Simulation summary

When SnGeSi2O8 in P1 (-0.8% uniaxial strain along [001]) is calculated with DFT (PBE), the maximum distance from Sn to its first-shell neighbors is 1.963 angstrom and the average strain perpendicular to the loading direction is 0.153 %.

When SiSn in Fmmm ((010)-plane biaxial strain: -3.6%) is calculated with DFT (PBEsol), the maximum distance from Sn to its first-shell neighbors is 2.731 angstrom and the ε⊥ (normal to the (010) plane) is 3.594 %.

We ran DFT (PBEsol) on SnSi3CGe3 in Cm (+1.5% biaxial strain in the (100) plane) and found that its maximum distance from Sn to its first-shell neighbors is 2.320 angstrom and its ε⊥ (normal to the (100) plane) is -0.565 %.

We ran DFT (PBE) on Sn3Ge4Si3 in Cm ((100)-plane biaxial strain: -1.6%) and found that its maximum distance from Sn to its first-shell neighbors is 2.667 angstrom and its ε⊥ (normal to the (100) plane) is 0.834 %.

We ran DFT (PBEsol) on Pb2TiSnO6 in Pmm2 (8 GPa) and found that its maximum distance from Sn to its first-shell neighbors is 2.054 angstrom and its volumetric change is -5.439 %.

We ran DFT (PBE) on SnMoO4 in Cmmm and found that its maximum distance from Sn to its first-shell neighbors is 2.111 angstrom.

When SnGeSe2 in Pmc21 (+2% uniaxial strain along [100]) is calculated with rev-vdW-DF2, the maximum distance from Sn to its first-shell neighbors is 2.829 angstrom and the average strain perpendicular to the loading direction is -0.774 %.

We ran DFT (r2SCAN) on Sn4GeSi3 in Pmm2 and found that its maximum distance from Sn to its first-shell neighbors is 2.775 angstrom.

When Sn (tin) in Imma ((001)-plane biaxial strain: -1.5%) is calculated with DFT (PBEsol), the maximum distance from Sn to its first-shell neighbors is 3.469 angstrom and the ε⊥ (normal to the (001) plane) is 0.678 %.

We ran rVV10 on Sn4SiC3 in Pmm2 and found that its maximum distance from Sn to its first-shell neighbors is 3.017 angstrom.

We ran rVV10 on alpha-SnSe in Pnma and found that its maximum distance from Sn to its first-shell neighbors is 2.853 angstrom.

When SnPbHf2O6 in Amm2 (-1% biaxial strain in the (010) plane) is calculated with DFT (r2SCAN), the maximum distance from Sn to its first-shell neighbors is 2.149 angstrom and the ε⊥ (normal to the (010) plane) is 0.771 %.

When Sn3SiO8 in C2/m ((001)-plane biaxial strain: +0.5%) is calculated with DFT (r2SCAN), the maximum distance from Sn to its first-shell neighbors is 2.105 angstrom and the ε⊥ (normal to the (001) plane) is -0.565 %.

When CuSn4AuBi4 in C2 ((001)-plane biaxial strain: +0.8%) is calculated with DFT (PBE), the maximum distance from Sn to its first-shell neighbors is 3.405 angstrom and the ε⊥ (normal to the (001) plane) is -0.694 %.

When TiSnS4 in Imma (+0.5% strain applied along the [001] axis) is calculated with DFT (PBE), the maximum distance from Sn to its first-shell neighbors is 2.640 angstrom and the average strain perpendicular to the loading direction is -0.142 %.

We ran DFT (r2SCAN) on Ag2InSn in Cmmm ((010)-plane biaxial strain: -1%) and found that its maximum distance from Sn to its first-shell neighbors is 3.123 angstrom and its ε⊥ (normal to the (010) plane) is 0.804 %.

We ran DFT (PBEsol) on Ni3Cu3Sn2 in Pm (2.5 GPa) and found that its maximum distance from Sn to its first-shell neighbors is 2.715 angstrom and its volumetric change is -1.483 %.

We ran DFT (PBE) on Si4Ge3Sn in Pm ((100)-plane biaxial strain: -1.5%) and found that its maximum distance from Sn to its first-shell neighbors is 2.637 angstrom and its ε⊥ (normal to the (100) plane) is 0.528 %.

When SnGeSeTe in Pmn2_1 (+2% strain applied along the [001] axis) is calculated with rev-vdW-DF2, the maximum distance from Sn to its first-shell neighbors is 2.838 angstrom and the average strain perpendicular to the loading direction is -0.643 %.

We ran DFT (PBEsol) on Sn3GeO8 in C2/m (-0.8% uniaxial strain along [010]) and found that its maximum distance from Sn to its first-shell neighbors is 2.081 angstrom and its average strain perpendicular to the loading direction is 0.296 %.

When Sn2ZnO3 in Cmm2 (at 3 GPa) is calculated with r2SCAN+D3(BJ), the maximum distance from Sn to its first-shell neighbors is 2.198 angstrom and the volumetric change is -8.168 %.

We ran rev-vdW-DF2 on β-SnF2 in P212121 (-2% uniaxial strain along [100]) and found that its maximum distance from Sn to its first-shell neighbors is 2.380 angstrom and its average strain perpendicular to the loading direction is 0.525 %.

We ran DFT (PBEsol) on GeSnO4 in Cmmm (-3% strain applied along the [010] axis) and found that its maximum distance from Sn to its first-shell neighbors is 2.047 angstrom and its average strain perpendicular to the loading direction is 0.322 %.

When ZrSnHf2Si2O12 in C2 (-3% strain applied along the [010] axis) is calculated with DFT (LDA), the maximum distance from Sn to its first-shell neighbors is 1.916 angstrom and the average strain perpendicular to the loading direction is 1.351 %.

When La2PbSnS6 in P2_1/c (-1.2% strain applied along the [100] axis) is calculated with DFT (PBEsol), the maximum distance from Sn to its first-shell neighbors is 2.779 angstrom and the average strain perpendicular to the loading direction is 0.413 %.

We ran PBE+D3(BJ) on Sn2Ge2SSe7 in Cm (+1% strain applied along the [001] axis) and found that its maximum distance from Sn to its first-shell neighbors is 2.713 angstrom and its average strain perpendicular to the loading direction is -0.329 %.

When SnSi2Ge3 in Cc ((001)-plane biaxial strain: +0.75%) is calculated with DFT (r2SCAN), the maximum distance from Sn to its first-shell neighbors is 2.644 angstrom and the ε⊥ (normal to the (001) plane) is -0.277 %.

We ran DFT (PBEsol) on Sr2SnZrO6 in Pmm2 (at 4 GPa) and found that its maximum distance from Sn to its first-shell neighbors is 2.046 angstrom and its volumetric change is -2.377 %.

When PtCu5Sn6 in C2/m ((001)-plane biaxial strain: +2%) is calculated with DFT (PBEsol), the maximum distance from Sn to its first-shell neighbors is 2.785 angstrom and the ε⊥ (normal to the (001) plane) is -1.724 %.

We ran DFT (PBE) on CuSn4 in Ccce ((010)-plane biaxial strain: -3%) and found that its maximum distance from Sn to its first-shell neighbors is 3.421 angstrom and its ε⊥ (normal to the (010) plane) is 2.821 %.

We ran DFT (PBE) on KScSn2O6 in Pmm2 ((010)-plane biaxial strain: +0.75%) and found that its maximum distance from Sn to its first-shell neighbors is 2.129 angstrom and its ε⊥ (normal to the (010) plane) is -0.415 %.

We ran DFT (PBE) on AuCuSn8 in C222 (-1.6% uniaxial strain along [010]) and found that its maximum distance from Sn to its first-shell neighbors is 3.118 angstrom and its average strain perpendicular to the loading direction is 0.547 %.